r²SCAN ΔSCF on r²SCAN+rVV10 geometries run on hydroxylated monoclinic ZrO2(-111), with 4.5 bridging OH per nm², surface Zr atom (bonded to 6 O, and to N of the adsorbate; 1.3 Å below the adsorbate-free surface's top heavy atom) beside the adsorbed product of the step O-H* + O-Hf(NEtMe)3* → (O)2Hf(NEtMe)2* + HNEtMe (earlier: Hf(NEtMe)4 binds at O-H and loses NEtMe as HNEtMe), coverage 0.75 per nm² (remark: its lab check passed, but had no case like this; the product may have lower forms; less sure for a transition metal in a compound) finished: zirconium 3d5/2 core-electron binding energy shift (ΔCEBE) from the same level in the substrate = -0.11 eV, Zr 3d5/2 XPS shift due to initial-state effects, measured from the substrate's own peak = -0.08 eV, Zr 3d5/2 core-level shift from the substrate line (final-state part only) = -0.03 eV